Computed values

When Pd₅C₃Bi (C2) is calculated with r2SCAN+rVV10, the mass density is 10.30 g/cm³, the decomposition energy ΔEd (compound minus competing phases) is 31 meV per atom, the cohesive energy Ec is 5.43 eV/atom and the electronic DOS g(EF) is 0.39 per eV per atom.
When Be₂C(101̄0) (P6₃mc) is calculated with r²SCAN, the IP is 3.79 eV.
We ran r²SCAN on ReGa₂N₃ (P3) and found that its V/N is 11.2 Å3/atom.
When KNa2NiO2 (I4/mmm) is calculated with r²SCAN, the current spin polarization P (maximized over direction) is 0.00 %, the largest altermagnetic band splitting is 0.00 eV and the mean altermagnetic band splitting is 0.000 eV.
We ran diffusion Monte Carlo on cohesion (with LDA's fixed nodes) on Be₂₃Si₅N₂₂ (Pm) and found that its diffusion Monte Carlo cohesive energy is 5.42 eV/atom.
We ran HSE on VMg₃O₄ (Pm3̄m) and found that its theoretical energy gap is 2.88 eV.
We ran r2SCAN+rVV10 on InBiO₂(101̄0) (P6₃/mmc) and found that its vacuum work function is 3.86 eV.
We ran r²SCAN on MnSiN₂ (I4̄2d) and found that its magnetization M is 0.00 μ_B/atom.
We ran r2SCAN+U on FeO (Ama2) and found that its mass density is 5.04 g/cm³. Measurements on FeO (wüstite, Fm-3m) find a density of 5.9 g/cm³.
When RuNi₂Mg₂Li₃O₈(010) (Cmm2) is calculated with r2SCAN+U (remark: may be polar), the surface formation energy is 1.26 J/m2.
When Mn₃Cu₂Se₄ (Pna2₁) is calculated with r²SCAN, the E_form is -0.62 eV/atom.
We ran r²SCAN on Mn3CoSi4 (R3) and found that its mass density is 6.07 g/cm³, its cohesive energy Ec is 4.47 eV/atom and its electronic DOS g(EF) is 0.366 per eV per atom.